Calculated properties

| Compound | Space group | System | Functional | Remark | Result |
|---|---|---|---|---|---|
| CdCN2 | R-3m | - | r2SCAN+rVV10 | - | theoretical smallest direct gap 2.694 eV |
| ThHfI8 | I-4m2 | - | PET-MAD-S 1.6 (machine-learned potential) | - | volume 39 Å³ per atom |
| Cs2SCl6 | Fm-3m | - | PBEsol | - | volume 29 Å³ per atom |
| ordered In0.5Ga0.5S0.5Te0.25Se0.25 | Pm | - | PBEsol | doubtful | static permittivity 19 |
| PdZrMg2 | P4/mmm | - | PBEsol | - | energy of formation -0.3 eV per atom |
| MgNiAl2 | Cmcm | - | r2SCAN | - | energy of formation -0.4 eV per atom |
| Sc2TiO5 | Cmcm | - | r2SCAN | - | lattice constant a 3.872 Å; lattice constant b 10.26 Å; lattice constant c 10.06 Å; density 3.620 g/cm³; mean distance to the nearest neighbour 1.968 Å |
| Ga2In3AgS4Se4 | P-4 | - | PET-OMat-S (machine-learned potential) | - | volume 27 Å³ per atom |
| tetragonal PdO | - | ε_[001] = +2%, uniaxial | r2SCAN | - | mean transverse strain -0.926 % |
| AlB2N3 | Cmc2_1 | +3% biaxial (001) strain at constant perpendicular cell length | PBEsol | - | energy relative to the unstrained cell 29.94 meV/atom; mean in-plane stress, positive in tension 21.07 GPa |
| Al2STe2 | Imm2 | - | PBEsol | without LO-TO splitting | top optical phonon 460 cm⁻¹ |
| Mo4V | R-3m | - | r2SCAN | - | lowest optical phonon at the zone centre (negative if imaginary) 212.8 cm⁻¹ |